Computed values

At the hybrid DFT (HSE06) level, In2AlGaSe4 (space group No. 1) shows a threshold energy for strong absorption (10 per micrometer) of 1.582 eV, a reflectivity at 589 nm of 33.98 %, a n at 589 nm of 3.690, an imaginary refractive index (589 nm) of 0.599, a n at 193 nm of 1.596 and an imaginary refractive index (193 nm) of 2.199.

At the MACE-MPA-0 (machine-learned potential) level, Ba2HfSe4 (space group No. 11) (shear strain of +3.38% between the [100] and [010] directions) shows an E_strain of -0.471 meV per atom and a τ of -0.078 GPa.

According to sX-LDA, BaSc2Te4O12 (space group P-1) (-1.2% uniaxial strain along [100]) has a calculated Eg^dir of 4.615 eV and a median optical transition energy of 8.513 eV.

According to MS2, K3AlF6 (space group R-3) (remark: doubtful) has a hole conductivity effective mass (directional harmonic mean) of 8.609 mₑ.

At the DFT-PBEsol level, TaWO4 (space group No. 31) shows a V/N of 11 Å^3/atom.

At the DD-RSH-CAM level, CaTiAs2O8 (space group No. 147) shows a threshold energy for strong absorption (10 per micrometer) of 6.245 eV, a reflectivity at 589 nm of 8.805 %, a n at 589 nm of 1.844, an imaginary refractive index (589 nm) of 0.000, a n at 193 nm of 2.594 and an imaginary refractive index (193 nm) of 0.241.

At the r²SCAN+rVV10 level, Sr4AuHg3 (space group No. 25) shows a heat of formation of -0.6 eV per atom.

At the hybrid DFT (HSE06) level, RbNaMnH6 (space group No. 216) (in the unit cell of KNaMnH6) shows a calculated electronic band gap of 4.1 eV.